Calculated properties

non-crystalline Ta2O5, reaction Ta-O + HCl → Ta-Cl + H-O of one molecule with one Ta-O bond, one site picked for a low TS, d(Ta–O) = 1.89 Å, CN(attacked Ta) = 5 O, CN(leaving O) = 2 Ta, θ(Ta–O–Ta) = 160°, pre-reactive complex; r²SCAN+rVV10 (remark: a learned potential made the glass); distance from the attacked Ta to the leaving O 1.90 Å; distance from the attacked Ta to the molecule's Cl 3.01 Å; distance from the molecule's Cl to the transferred H 1.32 Å; distance from the leaving O to the transferred H 2.30 Å